{"compound": "Y3SbS2", "space_group": "P-3m1, No. 164", "method": "r2SCAN", "PDOS(E_F) of yttrium 4d orbitals per eV per atom of Y": 0.56, "PDOS(E_F) of antimony 5s orbitals per eV per atom of Sb": 0.005, "PDOS(E_F) of antimony 5p orbitals per eV per atom of Sb": 0.093, "PDOS(E_F) of sulfur 3p orbitals per eV per atom of S": 0.059}
{"compound": "MgSc3S4", "space_group": "I4/mmm, No. 139", "method": "r2SCAN", "PDOS(E_F) of scandium 3d orbitals per eV per atom of Sc": 0.79, "PDOS(E_F) of sulfur 3p orbitals per eV per atom of S": 0.043}
{"compound": "Ni2Zn11", "space_group": "I-43m, No. 217", "method": "r2SCAN", "PDOS(E_F) of nickel 3d orbitals per eV per atom of Ni": 0.14, "PDOS(E_F) of zinc 3d orbitals per eV per atom of Zn": 0.003}
{"compound": "ZrCoAl", "space_group": "Pnma, No. 62", "method": "r2SCAN", "PDOS(E_F) of zirconium 4d orbitals per eV per atom of Zr": 0.75, "PDOS(E_F) of cobalt 3d orbitals per eV per atom of Co": 0.65, "PDOS(E_F) of aluminum 3p orbitals per eV per atom of Al": 0.35}
{"compound": "Fe6IrPt", "space_group": "P4/mmm, No. 123", "method": "r2SCAN", "PDOS(E_F) of iron 3d orbitals per eV per atom of Fe": 0.48, "PDOS(E_F) of iridium 5d orbitals per eV per atom of Ir": 0.25, "PDOS(E_F) of platinum 5d orbitals per eV per atom of Pt": 0.38}
{"compound": "Y9Mg5Pt4", "space_group": "P4/mmm, No. 123", "method": "r2SCAN", "PDOS(E_F) of yttrium 4d orbitals per eV per atom of Y": 0.98, "PDOS(E_F) of platinum 5d orbitals per eV per atom of Pt": 0.14}
{"compound": "V2Mn2Ga", "space_group": "I4mm, No. 107", "method": "r2SCAN", "PDOS(E_F) of vanadium 3d orbitals per eV per atom of V": 0.33, "PDOS(E_F) of manganese 3d orbitals per eV per atom of Mn": 0.19, "PDOS(E_F) of gallium 4s orbitals per eV per atom of Ga": 0.032, "PDOS(E_F) of gallium 4p orbitals per eV per atom of Ga": 0.11}
{"compound": "Ta4VRu3", "space_group": "P4/mmm", "method": "r2SCAN", "PDOS(E_F) of tantalum 5d orbitals per eV per atom of Ta": 0.42, "PDOS(E_F) of vanadium 3d orbitals per eV per atom of V": 0.49, "PDOS(E_F) of ruthenium 4d orbitals per eV per atom of Ru": 0.48}
{"compound": "Hf6PtAl2", "space_group": "P-62m, No. 189", "method": "r2SCAN", "PDOS(E_F) of hafnium 5d orbitals per eV per atom of Hf": 0.83, "PDOS(E_F) of platinum 5d orbitals per eV per atom of Pt": 0.15, "PDOS(E_F) of aluminum 3p orbitals per eV per atom of Al": 0.23}
{"compound": "ScAu5", "space_group": "Cmmm, No. 65", "method": "r2SCAN", "PDOS(E_F) of scandium 3d orbitals per eV per atom of Sc": 0.67, "PDOS(E_F) of gold 5d orbitals per eV per atom of Au": 0.086}
{"compound": "Cu3Ag2Au3", "space_group": "Immm", "method": "r2SCAN", "PDOS(E_F) of copper 3d orbitals per eV per atom of Cu": 0.11, "PDOS(E_F) of silver 4d orbitals per eV per atom of Ag": 0.041, "PDOS(E_F) of gold 5d orbitals per eV per atom of Au": 0.068}
{"compound": "CaLa6In5", "space_group": "Immm, No. 71", "method": "r2SCAN", "PDOS(E_F) of calcium 3d orbitals per eV per atom of Ca": 0.23, "PDOS(E_F) of lanthanum 5d orbitals per eV per atom of La": 0.96, "PDOS(E_F) of lanthanum 4f orbitals per eV per atom of La": 0.092, "PDOS(E_F) of indium 5s orbitals per eV per atom of In": 0.039, "PDOS(E_F) of indium 5p orbitals per eV per atom of In": 0.39}
{"compound": "Cu3FeS8", "space_group": "R-3", "method": "r2SCAN", "PDOS(E_F) of copper 3d orbitals per eV per atom of Cu": 0.38, "PDOS(E_F) of iron 3d orbitals per eV per atom of Fe": 0.73, "PDOS(E_F) of sulfur 3p orbitals per eV per atom of S": 0.28}
{"compound": "TaBe2", "space_group": "Fd-3m", "method": "r2SCAN", "PDOS(E_F) of tantalum 5d orbitals per eV per atom of Ta": 0.80}
{"compound": "La2ScIr4Si3", "space_group": "P-4m2", "method": "r2SCAN", "PDOS(E_F) of lanthanum 5d orbitals per eV per atom of La": 0.59, "PDOS(E_F) of lanthanum 4f orbitals per eV per atom of La": 0.081, "PDOS(E_F) of scandium 3d orbitals per eV per atom of Sc": 0.54, "PDOS(E_F) of iridium 5d orbitals per eV per atom of Ir": 0.30, "PDOS(E_F) of silicon 3p orbitals per eV per atom of Si": 0.33}
{"compound": "Fe3B", "space_group": "Cmcm", "method": "r2SCAN", "PDOS(E_F) of iron 3d orbitals per eV per atom of Fe": 0.38, "PDOS(E_F) of boron 2p orbitals per eV per atom of B": 0.17}